compound & system & method & remark & segregation energy from its most stable site in bulk Rh (negative if bound) (most stable site) [eV] \\
\hline
Zn at the symmetric Σ9 (114)[1-10] tilt GB in Rh (fcc) & GB solute coverage = 0.82 atoms nm⁻² & DFT-r2SCAN & this method missed its lab check & -0.28 \\